Formula	System	Functional	Remark	Result
GaN(0001) (initially 0.75 ML OH + 0.25 ML H2O filling the Ga top sites) with 5.7 Br atoms per nm² in place of OH	1.05 nm² cell	r²SCAN+rVV10	a rebuilt layer, which a real surface needn't reach; the polar slab has an unscreened field; the starting surface has a lower form	Bader charge state (average net charge) of newly added Br attached to 1 Ga -0.54 e; average Br–Ga distance for added Br with 1 bonded Ga neighbours 2.331 angstrom
hydroxylated bixbyite In2O3(111) (3.4 bridging OH/nm²) after adsorption of 0.6 HCl/nm²	1.78 nm² cell	r²SCAN+rVV10	a rebuilt layer, which a real surface needn't reach	Bader charge state (average net charge) of newly added Cl attached to 2 In -0.70 e; average Cl–In distance for added Cl with 2 bonded In neighbours 2.717 angstrom
initially bare bixbyite Y2O3(111), after adsorbing 1.5 HF per nm²	1.94 nm² cell	r²SCAN+rVV10	-	Bader charge state (average net charge) of newly added F attached to 2 Y -0.86 e; average F–Y distance for added F with 2 bonded Y neighbours 2.366 angstrom
low (α) cristobalite SiO2(101) with 4.9 nm⁻² single silanols, after F substitution of 4.9 nm⁻² OH	1.63 nm² cell	r²SCAN+rVV10	-	Bader charge state (average net charge) of newly added F attached to 1 Si -0.86 e; average F–Si distance for added F with 1 bonded Si neighbours 1.569 angstrom
H-passivated Si(111) slab, one H per top Si atom, with 5.2 H per square nanometre adsorbed on it	1.15 nm² cell	r²SCAN+rVV10	a rebuilt layer, which a real surface needn't reach	Bader charge state (average net charge) of newly added H attached to 1 Si -0.67 e; average H–Si distance for added H with 1 bonded Si neighbours 1.482 angstrom
Br-covered Cu(110) at a coverage of 16.7 Br atoms/nm², starting from the clean surface	0.72 nm² cell	r²SCAN+rVV10	a rebuilt layer, which a real surface needn't reach	Bader charge state (average net charge) of newly added Br attached to 3 Cu -0.44 e; average Br–Cu distance for added Br with 3 bonded Cu neighbours 2.521 angstrom
fluorinated (0001) surface of wurtzite ZnO (5.6 bridging fluorine atoms per nm²) after exchanging 0.9 oxygen atoms per nm² for 2 fluorine atoms apiece	1.08 nm² cell	r²SCAN+rVV10	a rebuilt layer, which a real surface needn't reach; the polar slab has an unscreened field	⟨Q_Bader⟩ for added F bound to 4 Zn, the highest of which is more than 0.6 Å above it -0.80 e; average distance between added F and its bonded Zn neighbors (4 in all, at least one more than 0.6 Å above it) 2.204 angstrom
hydroxylated rutile SnO2(110), with 4.7 terminal OH and 4.7 bridging OH per nm², after adsorbing 6.2 HCl per nm²	1.29 nm² cell	r²SCAN+rVV10	sensitive to the slab's thickness	mean Bader charge (added Cl held by hydrogen bonds alone) -0.69 e
hydroxylated (010) face of beta-Ga2O3, bearing 5.8 terminal and 5.8 bridging OH per square nanometer, onto which 5.8 HCl per square nanometer have been adsorbed	1.37 nm² cell	r²SCAN+rVV10	a rebuilt layer, which a real surface needn't reach	Bader charge state (average net charge) of newly added H attached to 1 O 0.64 e; average H–O distance for added H with 1 bonded O neighbours 0.995 angstrom
Br-covered Ag(100) at a coverage of 6.0 Br atoms/nm², starting from the clean surface	1.33 nm² cell	r²SCAN+rVV10	-	Bader charge state (average net charge) of newly added Br attached to 4 Ag -0.42 e; average Br–Ag distance for added Br with 4 bonded Ag neighbours 2.796 angstrom
TiN(100) + 22.4 F/nm² (adsorbed on the bare surface)	0.71 nm² cell	r²SCAN+rVV10	a rebuilt layer, which a real surface needn't reach; the slab may be too thin	⟨Q_Bader⟩ for added F bound to 2 Ti, the highest of which is more than 0.6 Å above it -0.75 e; average distance between added F and its bonded Ti neighbors (2 in all, at least one more than 0.6 Å above it) 1.975 angstrom
restructured a-Ta2O5 with OH groups after adsorption of 0.8 HF molecules per nm²	1.27 nm² cell	r²SCAN+rVV10	one patch of a glass that a learned potential made	Bader charge state (average net charge) of newly added F attached to 1 Ta -0.71 e; average F–Ta distance for added F with 1 bonded Ta neighbours 1.915 angstrom